PBE predicts that a Ga atom occupying an Al lattice site in PtCuAl4 (I422, #97) (1 out of 16) has a substitution energy of 0.26 eV. PBEsol predicts that substitutional Bi in t-Te (1 out of 27) (remark: doubtful) has a substitution energy of -0.13 eV. PBEsol gives a C atom occupying a N lattice site (site 3 of 5) in ordered Sc0.75In0.25N (Pmmm, #47) (1 out of 16) a substitution energy of 3.61 eV. PBEsol gives a Ge atom occupying a Sb lattice site (next to 3 Al and 1 Ga) in Ga2AlAsSb2 (P3m1, #156) (1 out of 8) (remark: doubtful) a substitution energy of 0.61 eV. PET-OMat-S (machine-learned potential) gives an Ag atom occupying a Si lattice site in GeSi2O6 (C2, #5) (1 out of 8) a substitution energy of 11.47 eV. vdW-DF-cx gives a Pt atom occupying a Ni lattice site in ThNi2 (Fd-3m, #227) (1 out of 16) (remark: doubtful: it includes the strain energy of another functional's geometry) a substitution energy of -1.14 eV. LDA gives a Rb atom occupying a K lattice site in KScO2 (R-3m, #166) (1 out of 7) a substitution energy of 0.41 eV. PBE gives Nb substituting for Te in Fe2TeO6 (P42/mnm) (1 in 4) (remark: not the ground state) a substitution energy of -5.87 eV. PBE predicts that an In atom occupying a Ge lattice site (site 4 of 8) in Ge4Si3 (Cm, #8) (1 out of 24) has a substitution energy of 0.90 eV. MACE-MPA-0 (machine-learned potential) gives a Mo atom occupying a Ti lattice site in ordered Zr0.5Ti0.5N (R-3m, #166) (1 out of 7) a substitution energy of 2.56 eV. PBEsol+D3 gives a Si atom occupying a N lattice site (site 2 of 2) in B3N2P (R32, #155) (1 out of 12) (remark: doubtful: it includes the strain energy of another functional's geometry) a substitution energy of 2.80 eV. PBEsol predicts that a Ti atom occupying a Hf lattice site (3-fold site) in Hf8C5 (R-3m, #166) (1 out of 16) (remark: doubtful: it includes the strain energy of another functional's geometry) has a substitution energy of 0.12 eV.